First-principles data

r2SCAN gives Pb2RuBiO6 (#225) an E_form of -1.1 eV atom⁻¹.

rev-vdW-DF2 gives NbTi4N5 (#139) (remark: doubtful: it includes the strain energy of another functional's geometry) an E_form of -1.8 eV atom⁻¹.